When C-site N in MgLa2MnC in #123 (1 in every 6 substituted) is calculated with r2SCAN, the density of states within about 0.4 eV of the Fermi energy is 0.660 states/eV per atom, the spin polarization near the Fermi level is 7.09 %, the cell spin magnetic moment is 14.03 Bohr magnetons and the maximum spin magnetic moment on a single atom is 3.229 Bohr magnetons.

When CdZn2SeTe2 in #119 is calculated with Stillinger-Weber (force field), the elastic stiffness coefficient c44 is 30.94 GPa, the VRH Poisson's ratio is 0.313, the polycrystalline P-wave velocity is 3.928 km/s, the vt (polycrystal) is 2.048 km/s and the Debye temperature ΘD from the average sound velocity is 224.4 K.

We ran r2SCAN on the (100) surface of Nb2NiGe2 in C2/m (4.3 Å film) (remark: doubtful) and found that its density of states within about 0.2 eV of the Fermi energy is 0.567 states/eV per atom.

We ran r2SCAN on Nb-site Sb in A15 Nb3Ge (1 in every 24 substituted) and found that its density of states within about 0.4 eV of the Fermi energy is 0.785 states/eV per atom.